First-principles data

InZnMoF<sub>6</sub> (P312), (11-20) face, slab thickness = 8.2 Å by r2SCAN+rVV10 => maximum spin magnetic moment on a single atom 1.967 μB
Cu<sub>3</sub>CaSi<sub>4</sub>O<sub>12</sub> (Im-3) by r²SCAN => maximum spin magnetic moment on a single atom 0.690 μB, Poisson's ratio ν<sub>H</sub> in the Hill approximation 0.225, v<sub>L</sub> (polycrystal) 9.929 km/s, transverse acoustic velocity v<sub>T</sub> in polycrystalline form 5.913 km/s, Debye temperature (elastic) 960.8 K
Mn<sub>2</sub>NiCoCa<sub>6</sub>O<sub>12</sub> (R32) by PBEsol+U (remark: not the ground state) => maximum spin magnetic moment on a single atom 2.562 μB
ZrHfSe<sub>3</sub>Te (C2/m), neutral vacancy on the selenium sublattice (V<sub>Se</sub>) (next to 2 Hf and 1 Zr), 36-atom simulation cell by PBEsol => maximum spin magnetic moment on a single atom 0.000 μB
MnOF<sub>2</sub> (P2<sub>1</sub>/c), (010) face, slab thickness = 9.8 Å by PBEsol => maximum spin magnetic moment on a single atom 3.527 μB
V<sub>3</sub>SrO<sub>7</sub> (Pmmn) by MVS => maximum spin magnetic moment on a single atom 1.011 μB
GeSb<sub>4</sub>S<sub>7</sub> (P2<sub>1</sub>/m), phosphorus atom occupying a sulfur lattice site (P<sub>S</sub>) (site 6 of 7), 1-in-28 replacement by r2SCAN+rVV10 => maximum spin magnetic moment on a single atom 0.181 μB
WUB<sub>4</sub> (Cmmm) by HSE06 (remark: doubtful) => maximum spin magnetic moment on a single atom 1.562 μB
Mn<sub>8</sub>Ta<sub>3</sub>Hf (P3m1), cobalt atom occupying a manganese lattice site (Co<sub>Mn</sub>) (site 4 of 4), Co doping level: 12.5% by HSE06 => maximum spin magnetic moment on a single atom 3.769 μB
K2NiF4-type dicalcium silicate, bismuth atom occupying a calcium lattice site (Bi<sub>Ca</sub>), 1-in-18 replacement by r²SCAN (remark: doubtful) => maximum spin magnetic moment on a single atom 0.172 μB
KGdS2 (R-3m), (11-20) surface, 6.1 Å film by HISS => maximum spin magnetic moment on a single atom 7.015 μB
Np<sub>2</sub>Se<sub>5</sub> (P4<sub>2</sub>/nmc), (001) face, slab thickness = 15.5 Å by v2-sregTM (remark: doubtful: the k-mesh, or the interpolation on it, may be too coarse) => maximum spin magnetic moment on a single atom 3.452 μB